a single Rh adatom on Ru(0001), with a full layer of H in fcc hollows | rev-vdW-DF2 (remark: the same calculation in r2SCAN+rVV10 missed its lab check on metal adatoms) | adatom adsorption energy, E$_{ads}$ = E(slab+atom) − E(slab) − E(atom) -4.414 eV
a single Ru adatom on Mo(110) with Ge in a quarter of its top layer | r2SCAN+rVV10 (remark: this method missed its lab check on metal adatoms; the added element's arrangement is assumed) | adatom adsorption energy, E$_{ads}$ = E(slab+atom) − E(slab) − E(atom) -5.420 eV
a single Mo adatom on Co(0001) with W in a quarter of its top layer | r2SCAN+rVV10 (remark: this method missed its lab check on metal adatoms; the added element's arrangement is assumed) | adatom adsorption energy, E$_{ads}$ = E(slab+atom) − E(slab) − E(atom) -4.068 eV
Pt_1 on Pd(111) | r2SCAN+rVV10 (remark: this method missed its lab check on metal adatoms; the slab's magnetism may be an artefact) | adatom adsorption energy, E$_{ads}$ = E(slab+atom) − E(slab) − E(atom) -4.405 eV
isolated N adatom on the bare GaN(10$\bar{1}$0) surface | PBEsol (remark: not checked against measurements; the adatom is metastable, as it's lower once it enters or rearranges the surface) | adatom adsorption energy, E$_{ads}$ = E(slab+atom) − E(slab) − E(atom) -3.012 eV
a single W adatom on Ta(110) | PBEsol (remark: the same calculation in r2SCAN+rVV10 missed its lab check on metal adatoms) | adatom adsorption energy, E$_{ads}$ = E(slab+atom) − E(slab) − E(atom) -7.301 eV
a single Fe adatom on graphene | r2SCAN+rVV10 (remark: this method missed its lab check on metal adatoms; functionals disagree on its spin) | adatom adsorption energy, E$_{ads}$ = E(slab+atom) − E(slab) − E(atom) -0.648 eV
a single Co adatom on Pt(111) | PBEsol (remark: the same calculation in r2SCAN+rVV10 missed its lab check on metal adatoms) | adatom adsorption energy, E$_{ads}$ = E(slab+atom) − E(slab) − E(atom) -4.478 eV
single Co adatom on Cu(100) with 0.25 ML Al substituted into the top layer | r2SCAN+rVV10 (remark: this method missed its lab check on metal adatoms; the added element's arrangement is assumed) | adatom adsorption energy, E$_{ads}$ = E(slab+atom) − E(slab) − E(atom) -3.492 eV
isolated Ru adatom on the bare MgO(100) surface | r2SCAN+rVV10 (remark: this method missed its lab check on metal adatoms) | adatom adsorption energy, E$_{ads}$ = E(slab+atom) − E(slab) − E(atom) -1.332 eV
isolated Ir adatom on W(110) under 3% biaxial tensile strain | PBEsol (remark: the same calculation in r2SCAN+rVV10 missed its lab check on metal adatoms) | adatom adsorption energy, E$_{ads}$ = E(slab+atom) − E(slab) − E(atom) -8.593 eV
one Mn atom adsorbed on Si(111) with each topmost Si atom capped by a single H | rev-vdW-DF2 (remark: the same calculation in r2SCAN+rVV10 missed its lab check on metal adatoms; the adatom is metastable, as it's lower once it enters or rearranges the surface) | adatom adsorption energy, E$_{ads}$ = E(slab+atom) − E(slab) − E(atom) -1.093 eV